DFT results

We ran r2SCAN+rVV10 shifted to the HSE06 gap on LuPoBr in Pmmn and found that its long-wavelength limit of the optical refractive index n<sub>∞</sub> is 2.56, its clamped-ion dielectric permittivity ε(∞) is 6.55, its refractive index n (λ = 589 nm) is 2.89, its long-wavelength birefringence is 0.406, its birefringence (λ = 589 nm) is 0.677 and its absorption threshold for vertical transitions at α = 1 μm⁻¹ is 2.52 eV.

When Nd<sub>2</sub>HfS<sub>5</sub> in Pnma, no. 62 is calculated with r2SCAN shifted to the HSE06 gap, the long-wavelength limit of the optical refractive index n<sub>∞</sub> is 2.77, the clamped-ion dielectric permittivity ε(∞) is 7.68, the refractive index n (λ = 589 nm) is 3.00, the long-wavelength birefringence is 0.071, the birefringence (λ = 589 nm) is 0.103 and the absorption threshold for vertical transitions at α = 1 μm⁻¹ is 2.50 eV.